{"formula": "t-Hf0.5Zr0.5O2 (P42/nmc)", "case": "clamped to the polar phase's (011) plane at -3% biaxial strain, in its own lowest orientation, one quasi-random Hf16Zr16O64 cell", "xc": "r2SCAN+rVV10", "remark": "this method missed its lab check; the tetragonal cell is distorted, and is tetragonal only on average", "energy relative to the polar Pca21 film [meV per formula unit]": -38.6}
{"formula": "antipolar Pbca phase of ZrO2 with Er substituted on 6.25% of the cation sites and 1.56% of the O sites vacant for charge compensation", "case": "clamped to the polar phase's (111) plane at +2% biaxial strain, in its own lowest orientation, one quasi-random Zr30Er2O63 cell", "xc": "GGA-PBEsol", "remark": "not checked against measurements", "energy relative to the polar Pca21 film [meV per formula unit]": -2.2}
{"formula": "Sc-doped monoclinic HfO2 (P21/c) with Sc on 6.25% of cation sites and charge-compensating vacancies on 1.56% of O sites", "case": "clamped to the polar phase's (001) plane at +1% biaxial strain, in its own lowest orientation, one quasi-random Hf30Sc2O63 cell", "xc": "r2SCAN meta-GGA", "remark": "not checked against measurements", "energy relative to the polar Pca21 film [meV per formula unit]": -56.1}
{"formula": "Mg-doped monoclinic HfO2 (P21/c) with Mg on 6.25% of cation sites and charge-compensating vacancies on 3.12% of O sites", "case": "clamped to the polar phase's (111) plane at +2% biaxial strain, in its own lowest orientation, one quasi-random Hf30Mg2O62 cell", "xc": "DFT-LDA", "remark": "not checked against measurements", "energy relative to the polar Pca21 film [meV per formula unit]": -2.2}